First-principles data

| Formula | Space group | Theory | Theoretical energy band gap [eV] |
|---|---|---|---|
| Ti₄NbFe | C2/m | DFT (r2SCAN) | 0.00 |
| SnTaNbO₆ | Cm | hybrid DFT (HSE06) | 3.11 |
| AcHAt₂ | R3m | hybrid DFT (HSE06) | 3.88 |
| LiLa4CuO8 | Cmmm | GW (G₀W₀@r2SCAN) | 2.68 |